Computed values

Fe2CoGe (P4/nmm) was studied in DFT-r2SCAN, where its crystallographic density D$_x$ equals 8.70 g/cc, its energy relative to competing phases equals 26 meV/atom, its cohesive energy per atom equals 4.60 eV/atom and its density of states at the Fermi level equals 0.57 per eV per atom.

LiVFeSi (F-43m) was studied in DFT-r2SCAN, where its crystallographic density D$_x$ equals 5.41 g/cc, its energy relative to competing phases equals 44 meV/atom and its cohesive energy per atom equals 4.22 eV/atom.